bare W(110) slab, surface W atom (bonded to 10 W, and to C of the adsorbate; 0.1 Å above the adsorbate-free surface's top heavy atom; one of 4 alike) beside reacted tricarbonyl(1,3-cyclohexadiene)ruthenium (split into C8H8O2Ru (on W) and CO (on W)), surface concentration Γ = 0.88 nm⁻² / r2SCAN ΔSCF on r2SCAN+rVV10 geometries (remark: its lab check passed, but had no case like this; other products may be lower) / binding energy of the W 4f7/2 photoemission line (zero at the Fermi level, calibrated using one measured line) 31.19 eV / ΔBE(W 4f7/2) vs. the substrate peak -0.20 eV / ΔBE_initial(W 4f7/2) vs. substrate peak -0.11 eV / ΔBE_final(W 4f7/2) vs. substrate peak -0.09 eV